Calculated properties

Ba7BiCu4Ir4O24 [P1]
functional: r2SCAN+U
remark: the magnetic order is undecided
net magnetization: 0.00 μ_B/atom

As2Ca3Ga2S2 [R-3m]
functional: r2SCAN
net magnetization: 0.00 μ_B/atom

INaS5Zn5 [Pca2_1]
functional: r2SCANh
net magnetization: 0.00 μ_B/atom

W24N47F [C2]
functional: r2SCANh
net magnetization: 0.00 μ_B/atom

SrEuCu4O8 [I-4m2]
functional: HSE06
net magnetization: 0.50 μ_B/atom

ordered SiSe0.5S1.5 [Cccm]
functional: r2SCAN+rVV10
net magnetization: 0.00 μ_B/atom

Zr3TiIn4Si6Te2 [Amm2]
functional: r2SCAN
net magnetization: 0.00 μ_B/atom

FHMg9O11Zn2 [P2/m]
functional: r2SCAN+rVV10
net magnetization: 0.00 μ_B/atom

CdH6N2O6P2 [P-3]
functional: r2SCAN+D4
net magnetization: 0.00 μ_B/atom

HfMnO12W3 [R-3]
functional: HSE06
net magnetization: 0.00 μ_B/atom

Cu3K2Ni6O18 [Cmcm]
functional: r2SCAN
remark: the magnetic order is undecided
net magnetization: 0.00 μ_B/atom

K2Sr8Te9 [P4/nmm]
functional: vdW-DF-cx
net magnetization: 0.00 μ_B/atom

LiCaV3MoO12 [C2/m]
functional: r2SCAN+rVV10
net magnetization: 0.00 μ_B/atom

Cu4MgSc3 [Im-3m]
functional: r2SCAN
net magnetization: 0.00 μ_B/atom

Au4Bi6C9Zr12 [P-3]
functional: r2SCAN
net magnetization: 0.00 μ_B/atom

ordered BeSe0.5S0.5 [Pna2_1]
functional: HSE06
net magnetization: 0.00 μ_B/atom

CsHIn2K4NNaS5 [P1]
functional: r2SCAN+rVV10
net magnetization: 0.00 μ_B/atom

Si6N7 [P6/m]
functional: r2SCAN
net magnetization: 0.00 μ_B/atom

InLi6N3 [C2/m]
functional: r2SCAN
net magnetization: 0.00 μ_B/atom

Ca4Cl2Cu4LaO8 [I4/mmm]
functional: r2SCAN+rVV10
net magnetization: 0.00 μ_B/atom

Au9K2Mg [Pmm2]
functional: r2SCAN
net magnetization: 0.00 μ_B/atom

B4HLi2N5 [Pnma]
functional: PBEsol
net magnetization: 0.00 μ_B/atom

Cr4MgPd5Pt2 [P4/mmm]
functional: r2SCAN
net magnetization: 0.00 μ_B/atom

SrSi4O9 [C2]
functional: HSE06
net magnetization: 0.00 μ_B/atom